* Ba5Mg4Au4 (C2/m): DFT-r2SCAN (remark: the magnetic order is undecided) largest atomic moment 0.04 μB, magnetisation 0.02 T, size of the spin polarisation at Fermi level 2 %
* Sr2Ti6O13 (C2/m): r2SCAN+U largest atomic moment 0.47 μB, magnetisation 0.00 T, lead of parallel spins over the best other order -59 meV per magnetic atom
* Co8RhGe8Te7 (P1): DFT-r2SCAN largest atomic moment 0.98 μB, magnetisation 0.00 T
* AuHf7O16 (P1): DFT-r2SCAN largest atomic moment 0.96 μB, magnetisation 0.13 T
* NGW (I-4): r2SCAN+U+rVV10 (remark: the magnetic order is undecided) largest atomic moment 6.89 μB, magnetisation 0.54 T, lead of parallel spins over the best other order 0.0 meV per magnetic atom
* MnFe4Ga (P3m1): DFT-r2SCAN largest atomic moment 2.65 μB, magnetisation 2.00 T, size of the spin polarisation at Fermi level 5 %, lead of parallel spins over the best other order 40 meV per magnetic atom
* Cs15NaTa8I48 (Cm): r2SCAN+rVV10 largest atomic moment 0.70 μB, magnetisation 0.03 T, lead of parallel spins over the best other order 1 meV per magnetic atom
* V2RuGe (F-43m): DFT-r2SCAN largest atomic moment 1.87 μB, magnetisation 0.42 T, size of the spin polarisation at Fermi level 87 %, lead of parallel spins over the best other order 57 meV per magnetic atom
* Ni8Zn (P-31m): r2SCAN+rVV10 largest atomic moment 0.70 μB, magnetisation 0.60 T, size of the spin polarisation at Fermi level 70 %, lead of parallel spins over the best other order 23 meV per magnetic atom
* NiV2Se4 (P-3m1): r2SCAN+rVV10 largest atomic moment 1.27 μB, magnetisation 0.00 T, size of the spin polarisation at Fermi level 0.00 %, lead of parallel spins over the best other order -35 meV per magnetic atom
* ScTiN (Pnma): DFT-r2SCAN largest atomic moment 0.28 μB, magnetisation 0.00 T, size of the spin polarisation at Fermi level 0.00 %, lead of parallel spins over the best other order -9 meV per magnetic atom
* NaCaMnO4 (Cmcm): r2SCAN+U largest atomic moment 1.51 μB, magnetisation 0.00 T, lead of parallel spins over the best other order -1 meV per magnetic atom
* Sc6Mg2O (Fm-3m): DFT-r2SCAN (remark: the magnetic order is undecided) largest atomic moment 0.09 μB, magnetisation 0.07 T, size of the spin polarisation at Fermi level 22 %, lead of parallel spins over the best other order 1 meV per magnetic atom
* Y7Pt3 (P6_3mc): DFT-r2SCAN largest atomic moment 0.21 μB, magnetisation 0.11 T, size of the spin polarisation at Fermi level 24 %
* RhHf7O16 (P1): DFT-r2SCAN (remark: the magnetic order is undecided) largest atomic moment 0.53 μB, magnetisation 0.04 T, lead of parallel spins over the best other order 0.0 meV per magnetic atom
* Y2Mn3RuGe4 (P-4m2): DFT-r2SCAN largest atomic moment 3.56 μB, magnetisation 0.20 T, size of the spin polarisation at Fermi level 14 %, lead of parallel spins over the best other order -95 meV per magnetic atom
* Ta4CoC2 (P-3m1): DFT-r2SCAN largest atomic moment 1.87 μB, magnetisation 0.00 T, size of the spin polarisation at Fermi level 0.00 %, lead of parallel spins over the best other order -13 meV per magnetic atom
* MnGe2Te4 (R-3m): r2SCAN+rVV10 largest atomic moment 3.92 μB, magnetisation 0.00 T, size of the spin polarisation at Fermi level 0.00 %, lead of parallel spins over the best other order -11 meV per magnetic atom
* Sn8Ge7IrF48 (Fmmm): r2SCAN0 (remark: the magnetic order is undecided) largest atomic moment 0.54 μB, magnetisation 0.01 T
* Lu6Co2In (Immm): DFT-r2SCAN largest atomic moment 0.86 μB, magnetisation 0.03 T, size of the spin polarisation at Fermi level 2 %, lead of parallel spins over the best other order 5 meV per magnetic atom
* AgPd2F5 (C2/m): DFT-r2SCAN largest atomic moment 1.36 μB, magnetisation 0.00 T
* Sc8Te (I4/mmm): DFT-r2SCAN largest atomic moment 0.30 μB, magnetisation 0.01 T, size of the spin polarisation at Fermi level 11 %
* SrLa2Co3O9 (P-1): DFT-r2SCAN largest atomic moment 2.70 μB, magnetisation 0.48 T, lead of parallel spins over the best other order 49 meV per magnetic atom
* CrNbO4 (I41md): DFT-r2SCAN largest atomic moment 2.37 μB, magnetisation 0.00 T, lead of parallel spins over the best other order -3 meV per magnetic atom